Computed values

formula, system, method, remark, result
wurtzite GaN with Mg on 6.25% of the cation sites and Mo on 2.08% of the cation sites, "stress-free, one quasi-random Ga44Mg3MoN48 cell", DFT-PBEsol, not checked against measurements, "longitudinal bulk acoustic wave velocity along the c axis, open circuit 7.71 km s⁻¹"
w-AlN, "N_{Al} center, charge +3, spin 1/2, about Cs symmetry, nucleus: N with 3 Al at 1.88 to 1.91 Å, with the most spin", r2SCAN on HSE06 geometries, -, e²Qq/h (¹⁴N) 5.67 MHz; N↑ − N↓ in the atom's Voronoi cell 0.818 electrons
wurtzite GaN, "O_{N}-Li_{Ga} complex, in its lowest form at each charge", DD-r2SCAN, not checked against measurements, "relaxation volume ΔV_rel of the 0 charge state 1.6 Å3; slope of the defect formation energy versus biaxial strain in the (001) plane (tensile positive) for charge state 0 -72 meV/%; minimum ∂E_form/∂ε over orientations, uniaxial tension along [100] with lateral relaxation, charge state 0 -25 meV/%; dE_f/dε for uniaxial stress ∥ [100] (ε > 0 in tension, q = 0, max. over orientations) -23 meV/%"
"ZrO2 in the tetragonal P42/nmc structure with La replacing 12.5% of the cations, charge-balanced by vacancies on 3.12% of the O sites", "clamped to the polar phase's (111) plane at -2% biaxial strain, in its own lowest orientation, one quasi-random Zr28La4O62 cell", r2SCAN+rVV10, "the tetragonal cell is distorted, and is tetragonal only on average", effective coordination number of La 7.5; average bond length lav of La 2.429 Å; effective coordination number of Zr 6.7; average bond length lav of Zr 2.151 Å; effective coordination number of O 3.4; average bond length lav of O 2.167 Å
formation of Mo(NH)(OH)* and H* from Mo(NH2)(OH)* on the Mo/N-terminated β-Mo2N(001) slab, -, r2SCAN+rVV10//rev-vdW-DF2, the same calculation in rev-vdW-DF2 missed its lab check; the program warned about an electronic state, barrier height from the adsorbed reactant to the transition state 1.17 eV
antimony-doped 4H-SiC (P6_3mc) containing 3.0×10²¹ cm⁻³ of substitutional Sb_C (6.25% of that sublattice), "periodic array of neutral dopants, site beside 4 Si (hexagonal), at the undoped r2SCAN lattice, site symmetry 3m, no spin-orbit coupling", HSE06 on r2SCAN geometries, "not checked against measurements; another form is close in energy, and other methods may prefer it; the conduction band edge is ill-defined", energy change from undoped to doped crystal for the lowest majority-spin sublevel of the conduction band minimum -0.348 eV; fraction of the majority-spin conduction-band-edge spectral weight in the lowest of its split levels 15 %; shift ΔE of the second-lowest CBM-derived majority-spin level upon doping 0.062 eV; spectral weight of the second-lowest level into which the conduction band edge splits (majority spin) 34 %; shift on doping of the third-lowest level into which the conduction band edge splits (majority spin) 0.254 eV; spectral weight of the third-lowest level into which the conduction band edge splits (majority spin) 28 %
individual Pb atom on a free-standing 1H-WSe2 membrane with a single-atom W vacancy, -, rev-vdW-DF2 on r2SCAN+rVV10 geometries, not checked against measurements; assumes that the spin changes freely; leaving the opening costs more, trans-sheet penetration energy barrier measured from the deepest adsorption or binding site 1.38 eV
the gas-phase dissociative ionization e⁻ + RhI(CO)3 → Rh(CO)3⁺ + I + 2 e⁻, -, CCSD(T)//ωB97X-D3(BJ), not checked against measurements, thermochemical threshold Eth(0 K) 10.16 eV
aqueous-phase scission of the aluminum–oxygen bond in Al(OH)F(H2O)-OAl(OH)2(H2O) (a molecular model for Al2O3) by H3PO4, "3 further explicit waters, etchant at 1 mol/L, a path on which the metal first binds the new group", LC-ωPBE-D3(BJ)/SMD//B3LYP-D4, "this method missed its lab check; includes the metal's uptake of water; the metal may hold too few waters; forms with a further bridge, which can be much lower, were left out", "Gibbs free energy of association of the separated reactants into the reactant complex at 25 °C -19.5 kJ mol⁻¹; free energy of the Al–O bond-forming transition state TS1 relative to the isolated reactants at 25 °C 0.4 kJ mol⁻¹; G_rel of the intermediate after coordination of a new non-water ligand to the metal and before bond cleavage (25 °C, reference: separated reactants) -63.5 kJ mol⁻¹; relative Gibbs energy of TS2 (Al-O cleavage and H transfer, 25 °C, separated reactants = 0) -18.5 kJ mol⁻¹; G(product complex) − G(separated reactants) at 25 °C -34.0 kJ mol⁻¹"
an isolated pair of neutral Kr and Ag atoms, "lowest electronic state found, relative to the separate atoms", scalar-relativistic Hartree-Fock, not checked against measurements, interaction energy ΔE_int at 0.7 Å 843.3 eV; interaction energy ΔE_int at 0.8 Å 520.7 eV; interaction energy ΔE_int at 0.9 Å 319.6 eV; interaction energy ΔE_int at 1 Å 198.2 eV; interaction energy ΔE_int at 1.1 Å 126.0 eV; interaction energy ΔE_int at 1.2 Å 82.20 eV
rutile MgF2, "N_{F} center, with the pure elements as reservoirs", r2SCAN with HSE06 band edges, not checked against measurements, formation energy with the Fermi level at midgap 8.61 eV; most stable charge state with the Fermi level at midgap 0.00 e
the gas-phase dissociative ionization e⁻ + SiCl2Br2 → SiCl2Br⁺ + Br + 2 e⁻, -, CCSD(T)//ωB97X-D3(BJ), not checked against measurements, thermochemical threshold Eth(0 K) 11.59 eV
short-circuited SrVO3(001)/wurtzite AlN(0001)/SrVO3(001) capacitor with SrO-terminated electrodes, "8 cation planes thick, cubic perovskite SrVO3 strained to fit the film, single domain", r2SCAN+rVV10, not checked against measurements; an electrode reconstructed; an interface reacted, out-of-plane strain εzz in the middle of the film (vs. bulk at the same in-plane lattice constants) -1.4 %
C14 Laves phase CsNa2, r2SCAN structure, DFT (r2SCAN), -, ballistic conductance per unit area across the (0001) plane 0.170 ×10¹⁵ S/m²; ballistic conductance per unit area across the (10-10) plane 0.202 ×10¹⁵ S/m²; ballistic conductance per unit area across the (11-20) plane 0.202 ×10¹⁵ S/m²; ballistic conductance per unit area across the (10-11) plane 0.216 ×10¹⁵ S/m²
clean Ru(0001), "reaction RuCp2 → C10H9Ru* + H* (by C-H scission; RuCp2 = bis(cyclopentadienyl)ruthenium) at a full inhibitor layer of acetylacetone (enol) (bound by Hacac → C5H7O2* + ½ H2; 2.5 per nm²), less one molecule per cell,, 1.57 nm² cell, gas at 10 Pa", transition-state theory on r2SCAN+rVV10, not checked against measurements; assumes that the H is carried off; with estimated vibrations, "log10 of the net rate per site in s⁻¹ at 150 °C, for this reaction in the absence of competing ones 4.2; log10 of the net rate per site in s⁻¹ at 250 °C, for this reaction in the absence of competing ones 4.2; log10 of the net rate per site in s⁻¹ at 350 °C, for this reaction in the absence of competing ones 4.1"
R-stacked WS2(top)/MoS2(bottom) bilayer in the AbA CaC registry, "sites lettered from the bottom, anions in capitals, strained to a common lattice, in an applied vertical field D/ε0, positive upward, atoms held fixed", DFT (LDA), not checked against measurements, energy difference ΔE with respect to the AbA BcB stacking order at 2 V/nm -3.08 meV per unit cell